crystal  system  functional  remark  result
clean Ag(111)  recoil ejection of Ag from the surface, kick along the outward normal to the Ag atom, which has 9 Ag-Ag bonds to the surface and is outermost, 0.86 nm² cell at 0 K  RPBE on r2SCAN geometries  the same calculation in r2SCAN missed its lab check on differences between elements' cohesive energies  unrelaxed removal energy of neutral Ag (all atoms fixed) 2.31 eV
isolated neutral H–Ga atom pair  lowest state found, φ defined by V(r) = (Z_1Z_2e²/4πε_0r)φ(r)  scalar-relativistic r2SCAN  not checked against measurements  screening function χ at an internuclear separation of 0.25 Å 0.232; screening function χ at an internuclear separation of 0.3 Å 0.179; screening function χ at an internuclear separation of 0.35 Å 0.141; screening function χ at an internuclear separation of 0.4 Å 0.113; screening function χ at an internuclear separation of 0.45 Å 0.0920; screening function χ at an internuclear separation of 0.5 Å 0.0762
HNMe2 adsorbed on hydroxylated hexagonal La2O3(0001), with 10.0 OH per nm²  adsorbed as the whole molecule, 0.83 per square nanometre  rev-vdW-DF2//r2SCAN+rVV10  not checked against measurements; one of several forms of this termination; the surface is metastable, as it has a lower form; a bond of the surface opens  adsorption energy (negative if bound) -0.71 eV
(2×2)-O/Ru(0001) (0.25 ML, hcp hollow)  In atom (bonded to 3 Ru of the surface) of reacted InCl3 (split into In (on Ru) and 3 × Cl (on Ru)), at a coverage of 0.99/nm²  PBEsol ΔSCF on r2SCAN+rVV10 geometries  its lab check passed, but had no case like this; its calibration, in a metal, may not carry over; other products may be lower  binding energy Eb of the indium 3d5/2 level with respect to the Fermi energy after calibration to one experimental line 443.92 eV
bare Cu(111)  reaction Si2Cl6 → Si(SiCl3)Cl2* + Cl* at a full inhibitor layer of butanethiol (bound by BuSH → C4H9S* + ½ H2; 6.1 per nm²), 1.48 nm² cell, gas at 10 Pa  transition-state theory on optB88-vdW//r2SCAN+rVV10  not checked against measurements; a surface atom is drawn up, over an unknown barrier; from a constrained structure, not a true saddle; its electronic state is in doubt; with estimated vibrations  Arrhenius Ea of the reaction from the adsorbed state at 400 °C 2.21 eV; lg(k/s⁻¹) for the reaction starting from the adsorbed state, 400 °C -3.5; log10 of the probability of reaction per gas-surface collision at 400 °C -17.3
gas-phase ion-pair formation e⁻ + HfCpH → HfH⁺ + Cp⁻ + e⁻  -  r2SCAN-D4//ωB97X-D3(BJ)  not checked against measurements; a ground state's spin is unsure; a structure keeps a stray imaginary mode  minimum energy thermochemically required for the reaction at 0 K 9.64 eV
Sc_Al–O_N pair at the 180° (11-20) domain wall in wurtzite AlN  migration of an armchair inversion boundary held planar, one defect pair per 107 Å² of wall, overall charge +1, nonpolar parent-cell positions (0.333, 0.667, 0) and (0.333, 0.667, -0.5)  r2SCAN on r2SCAN+rVV10 geometries  not checked against measurements; uncorrected for its images' field, which can attract the wall  energy barrier for the DW to step through the point defect, easy direction of motion 1.705 eV; energy barrier for the domain wall to step through the defect in the harder direction 1.856 eV; overall barrier to wall passage through the defect, lower-barrier direction 2.178 eV; overall energy barrier for the domain wall to pass the defect, harder direction 2.411 eV
monoclinic Ga2O3  point defect Fe_Ga, most favourable atomic arrangement for each defect charge  DFT-HSE06  the spin is unsure; the supercell may bias an open shell's anisotropy; not checked against measurements  hydrostatic strain-induced shift in formation energy for charge state q = +1 at ΔV/V = -1.5%, with EF at the valence band maximum -18 meV; hydrostatic strain-induced shift in formation energy for charge state q = +1 at ΔV/V = +1.5%, with EF at the valence band maximum 16 meV; formation enthalpy change of the defect in charge state +1 with -2% equibiaxial strain in the (001) plane, Fermi energy at the valence-band edge -62 meV; formation enthalpy change of the defect in charge state +1 with +2% equibiaxial strain in the (001) plane, Fermi energy at the valence-band edge 140 meV; change in defect formation energy at -1% strain under uniaxial stress along [100], charge state +1, Fermi level at the VBM -35 meV; change in defect formation energy at +1% strain under uniaxial stress along [100], charge state +1, Fermi level at the VBM 26 meV
Fe(CO)⁺ + Cl + 2e⁻ channel in electron ionization of gaseous FeCl(CO)  -  B2GP-PLYP-D3(BJ)//ωB97X-D3(BJ)  not checked against measurements; spin-contaminated  minimum energy thermochemically required for the reaction at 0 K 11.00 eV
CF adsorbed on β-Si3N4(0001) with 6.0 NH2 and 6.0 NH per nm²  coverage 0.67 per nm², reacted: CH2NF (with NH2 from the surface, on Si)  ωB97M-V//r2SCAN+rVV10  not checked against measurements; other products may be lower  energy of reactive adsorption from the gas phase, negative for exothermic adsorption -2.21 eV
amorphous SiO2 with 4.1 OH per nm²  reaction O-H* + InCp → O-In* + CpH (InCp = (cyclopentadienyl)indium) at a full inhibitor layer of (dimethylamino)trimethylsilane (bound by SiMe3(NMe2) + H* → SiC3H9* + C2H7N; 2.8 per nm²), 1.45 nm² cell  ωB97M-V//r2SCAN+rVV10  not checked against measurements; one patch of a glass that a learned potential made; the slab has a lower form  ETS relative to the separated reactants 1.12 eV; activation barrier relative to the adsorbed state 1.64 eV; ΔETS, inhibited minus uninhibited surface, each at its best site 0.97 eV; ΔE, separated reactants → adsorbed products -0.28 eV; reaction energy between isolated reactants and isolated products 0.03 eV
gas-phase dissociative ionization e⁻ + WO2(OH)(OtBu) → WO(OH)(OtBu) + O⁺ + 2 e⁻  -  B2GP-PLYP-D3(BJ)//ωB97X-D3(BJ)  not checked against measurements  minimum energy thermochemically required for the reaction at 0 K 20.77 eV